Computed values

- o-phase Hf0.5Zr0.5O2(100) on an amorphous SiO2 layer, Zr atom (bonded to 6 O at 1.99 to 2.26 Å; 2.1 Å from the defect's centre; 4.1 Å into the orthorhombic Hf0.5Zr0.5O2 from the interface) at an O vacancy (charge 0; 5.9 Å into the orthorhombic Hf0.5Zr0.5O2 from the interface) in a stack: PBEsol ΔSCF on HSE06 geometries (remark: atoms' shifts narrowly missed their lab check; one small model of the interface; the alloy is an ordered stand-in) zirconium 3d binding-energy shift relative to the mean line inside defect-free orthorhombic Hf0.5Zr0.5O2 -0.71 eV, Zr 3d shift, initial-state part, relative to the mean line inside the defect-free orthorhombic Hf0.5Zr0.5O2 -0.21 eV, final-state part of the Zr 3d CLS vs. the mean line in the interior of defect-free o-Hf0.5Zr0.5O2 -0.50 eV
- Rh diffusion in bulk hcp Ru: DFT-PBEsol (remark: the same calculation in r2SCAN missed its lab check) relative energy of substitutional Rh, referenced to the most stable Rh state there 0.00 eV, energy of the Rh–vacancy pair on the Ru lattice sites above the Rh ground-state configuration there 2.99 eV
- amorphous phase of In-Ga-Zn-O with 3:2:1 cation stoichiometry, O atom (bonded to 1 In, 1 Ga and 2 Zn at 1.82 to 2.36 Å), defect-free, melt-quenched sample 8: r²SCAN with semicore states (remark: such values missed their lab check; a learned potential made the glass) oxygen-17 quadrupolar coupling C_Q -2.89 MHz
- second transition state in the aqueous oxidation of the Ge-Ge bond of Ge(OGeH3)2(GeH3)-GeH3 (a cluster model of germanium under its native oxide) by H2O2, 3 further explicit waters, etchant at 1 mol/L, multistep oxidation; at this point: Ge-O forms, Ge-Ge breaks and O-O breaks: ωB97M-V/SMD//B3LYP-D4 Wiberg bond order (WBO) of the germanium–germanium bond to the leaving group 0.74, charge of the central Ge in Knizia's intrinsic atomic orbital scheme 0.98 e, IAO partial charge of the leaving germanium atom 0.29 e
- HCOOH* → CHOH* + O* on Mo(321) precovered with 10.8 F/nm², simulation cell of 1.11 nm² in the surface plane: optB88-vdW//rev-vdW-DF2 (remark: the same calculation in rev-vdW-DF2 missed its lab check on clean surfaces' barriers; any barrier to entering the layer is left out) transition-state energy relative to the gas-phase reactant -0.39 eV
- Al(C2H5)3 + RuCl2(CO)3 → Al(C2H5)3Cl + RuCl(CO)3 reaction with all species adsorbed on Al/Ru-terminated RuAl(110): harmonic transition-state theory on rev-vdW-DF2 (remark: this method missed its lab check on barriers; a bond is so stretched that an adsorbate may be little more than its pieces; the barrier may be too low, as DFT didn't follow the whole path) log10 of the backward rate constant in site⁻¹ s⁻¹ at 300 °C and unit coverages 4.2
- m-hafnium dioxide, F_O–La_Hf pair, charge -1, spin 1/2, on the O site with 3 Hf at a mean 2.08 Å, about C1 symmetry, nucleus: Hf with 7 O at 2.05 to 2.23 Å, 3.54 Å from the atom with the most spin: PBEsol on HSE06 geometries (remark: hardly checked against measurements for such a metal; this charge is never the stable one; the orbital term is left out, and may be large; the isotropic part lacks core polarization) isotropic hyperfine coupling constant of ¹⁷⁷Hf 12.2 MHz, dipolar ¹⁷⁷Hf hyperfine coupling constant T (A∥ = a_iso + 2T) -0.38 MHz
- a-Ga-Zn-O (cation ratio Ga:Zn = 1:5), O atom (bonded to 4 Zn; 2.85 Å from the defect) at interstitial H (charge -1; as a hydroxyl; nearest metals Zn at 2.4 Å, Zn at 2.6 Å, Zn at 2.7 Å, Zn at 2.7 Å and Zn at 2.7 Å): DFT-r2SCAN (remark: not checked against measurements; a learned potential made the glass; metals trap two of the electrons, and in HSE06 such forms are almost never as stable as charge +1; includes a lasting rearrangement of the glass; without the cell's charged background, about 0.2 eV higher per unit of positive charge; with the core hole its sign may differ) O 1s binding energy shift in the initial-state approximation, relative to the O mean in the pristine film -0.30 eV, O 1s binding energy shift without final-state effects, relative to the same atom in the absence of the defect -0.35 eV
- a regular Hf-O bond near the interface of HfSiO4 on Si(001), 1.4 Å into the amorphous HfSiO4 from interface 1, the upper (001) face of Si against HfSiO4, total charge 0, reaction: Hf-O + H2O → Hf-OH + H-O: RPBE (remark: one path at one site in one model; the bonds that change differ from those named; not checked against measurements) formation energy of the initial state from the neutral site and gas-phase H2O 0.66 eV, saddle-point energy relative to the neutral site and H2O at infinite separation 2.33 eV, FS energy referenced to the separated reactants, neutral site and gas-phase H2O 1.75 eV
- layer of adsorbed COD on the Ir(100) slab, 1.19 nm² cell, cod: 1,5-cyclooctadiene: optB88-vdW//rev-vdW-DF2 (remark: not checked against measurements; a forced packing, past saturation) coverage-averaged adsorption energy at 4.2/nm², per adsorbate, negative when stable -0.82 eV
- zircon-type hafnium(IV) silicate, Ag_i defect: DD-RSH-CAM (remark: a lower state may be missing; the carriers may be the host's own; less sure for a partly filled d or f shell; a charge may not be stable; this method missed its lab check) (+2/+3) thermodynamic transition level above the valence band edge 0.89 eV, (+2/+3) thermodynamic transition level below the conduction band edge 8.00 eV
- the reactant complex of the gas-phase protolysis Hf(OH)2F2 + H2O → Hf(OH)3F + HF, singlet: ωB97X-D3(BJ) distance between the H and F atoms that become bonded in the reaction 2.48 Å, H-F MBO (bond formed on reaction) 0.00
- α-AlF3(01-12) with an added AlF3 monomer, ligand transfer F* + Si(CH3)3(NMe2) → NMe2* + SiF(CH3)3, which hands NMe2 to the added Al atom (originally bonded to 5 F), lateral cell area of 1.92 nm²: r²SCAN+rVV10 (remark: this method missed its lab check on barriers; the product has a lower form) overall barrier height with desorption, max(Ej − Ei) for state j after state i 2.43 eV
- H-covered Au(100) at a coverage of 8.9 H atoms/nm², starting from the clean surface, removal of one surface atom as AuH(g), lateral cell area of 1.34 nm²: RPBE//r²SCAN+rVV10 (remark: not checked against measurements; an upper bound) energy required for removal at the least strongly held site found, any ligands being taken from the surface 1.27 eV
- oxygen vacancy near the SiO2/GaN(1-100) interface, 2-coordinated site (all Si) in amorphous SiO2, 3.9 Å away from interface 1: HISS (remark: one site in one model; shallow levels aren't counted) stable defect charge at EF − EV = 0, with EV that of GaN 2 e, stable charge state at the CBM of GaN 0.00 e
- cobalt disilicide (#225), site-exchange disorder, Bragg–Williams S = 0.74 (1 perfect order, 0 complete disorder), ferromagnetic initial moments, no thermal vibrations, orientationally averaged: PBEsol + Kubo-Greenwood (remark: not checked against measurements; not fully relaxed) spin-up residual resistivity (spin parallel to the initial moments) 270 μΩ cm, spin-down residual resistivity (spin antiparallel to the initial moments) 360 μΩ cm